Simulation summary

Task: estimate the r²SCAN result for MgZnTe2 [I-42d].
Answer: lowest optical-branch frequency at the BZ center (negative for an imaginary mode) 57.36 1/cm

Task: estimate the MS-PBEl result for NaSrInF6 [P312].
Answer: enthalpy of formation -2.98 eV/atom

Task: estimate the LDA result for Mn6Se4TeS [Cm, #8] (remark: doubtful: it includes the strain energy of another functional's geometry).
Answer: enthalpy of formation -0.12 eV/atom

Q: What does PBEsol+SOC give for BeMg3SeTeS2 [Cm, #8] (ε_[010] = +0.8%, uniaxial)?
A: The theoretical Eg is 2.29 eV.

Q: What does LDA give for Cs3RbNa2Sb2 [P3m1]?
A: The theoretical Eg is 0.31 eV.

Task: estimate the GW (G0W0@HSE06) result for PbMoSe4 (lead molybdenum selenide) [I41/a, #88].
Answer: theoretical minimum direct energy gap 1.035 eV

Task: estimate the optPBE-vdW result for the Ta-Ir compound TaIr2 [Cmcm, #63].
Answer: average DOS within approximately ±0.2 eV of the Fermi level 0.735 states/eV per atom

Q: What does PET-MAD-S 1.6+D3(BJ) (machine-learned potential) give for Sc2SeS2 [Pm, #6]?
A: The polycrystalline shear wave velocity is 2.940 km s⁻¹ and the ΘD (elastic) is 344.8 K.

Q: What does PET-OMat-S (machine-learned potential) give for YAgSeTe [R-3m, #166]?
A: The second-order elastic constant C44 is 19.17 GPa, the Hill-averaged Poisson ratio is 0.371, the aggregate compressional wave velocity VP is 3.389 km s⁻¹, the polycrystalline shear wave velocity is 1.532 km s⁻¹ and the ΘD (elastic) is 170.3 K.

Q: What does r²SCAN give for In3Ga2B2P7 [R3m, #160]?
A: The lattice parameter a is 3.818 angstrom, the length of lattice vector c is 66.79 angstrom, the density is 4.269 g/cm^3 and the average nearest-neighbor distance ⟨dNN⟩ is 2.243 angstrom.

Q: What does r²SCAN give for B2 TiCu [Pm-3m, #221]?
A: The density is 6.488 g/cm^3, the average nearest-neighbor distance ⟨dNN⟩ is 2.646 angstrom, the lattice parameter a is 3.055 angstrom and the average Cu-site bond length (8 nearest neighbors) is 2.646 angstrom.
In experiments on TiCu (amorphous), the density is 6.25 g/cm³.

Q: What does HSE06 give for orthorhombic lanthanum gallium oxide (biaxial ε∥ = -0.75%, (001) plane)?
A: The theoretical Eg is 5.47 eV.
When unstrained LaGaO3 (orthorhombic perovskite, Pnma) is measured, the band gap is 4.4 eV.